Simulation summary

rSCAN run on SrCu [R-3m] (remark: doubtful) finished: mean Fermi velocity ⟨vF⟩ = 4.684 10⁵ m/s
DFT (LDA) run on LuCoC2 [Amm2], +1.5% [001]/[010] shear strain (remark: doubtful) finished: mean Fermi velocity ⟨vF⟩ = 2.514 10⁵ m/s
vdW-DF-C09 run on In [R-3m] (remark: doubtful) finished: mean Fermi velocity ⟨vF⟩ = 11.10 10⁵ m/s
DFT-PBEsol run on Mg2In [I4/mmm] finished: mean Fermi velocity ⟨vF⟩ = 11.39 10⁵ m/s, VRH shear modulus G = 15.43 GPa, Young's modulus (Voigt–Reuss–Hill average) = 41.24 GPa, single-crystal elastic constant C11 = 57.14 GPa, single-crystal elastic constant C12 = 32.34 GPa, single-crystal elastic constant C13 = 33.64 GPa
N12 run on L10 AuCu [P4/mmm], uniaxially strained by -0.8% along [001] (remark: doubtful) finished: mean Fermi velocity ⟨vF⟩ = 9.815 10⁵ m/s
DFT-r2SCAN run on Sr2NiCu [R3m] (remark: doubtful) finished: mean Fermi velocity ⟨vF⟩ = 4.022 10⁵ m/s, c-axis Drude plasma frequency = 3.783 eV, out-of-plane (c-axis) ρλ product = 20.34 10⁻¹⁶ Ω m²
SOGGA11 run on PtCuAl2 [P-6m2] (remark: doubtful) finished: mean Fermi velocity ⟨vF⟩ = 6.867 10⁵ m/s
LAK run on RuRhGa2 [Fm-3m] (remark: doubtful) finished: mean Fermi velocity ⟨vF⟩ = 8.660 10⁵ m/s
DFT-PBEsol run on Ca2AgSn [P4/mmm] (remark: doubtful) finished: mean Fermi velocity ⟨vF⟩ = 6.941 10⁵ m/s
DFT-r2SCAN run on La2CuSi [Pmmm] (remark: doubtful) finished: mean Fermi velocity ⟨vF⟩ = 3.609 10⁵ m/s
rSCAN run on HfNbC2 [R-3m], (11-20) in-plane biaxial strain of +3%, no out-of-plane cell relaxation finished: mean Fermi velocity ⟨vF⟩ = 6.173 10⁵ m/s
DFT (LDA) run on CaAg2In [Fm-3m] (remark: doubtful) finished: mean Fermi velocity ⟨vF⟩ = 7.946 10⁵ m/s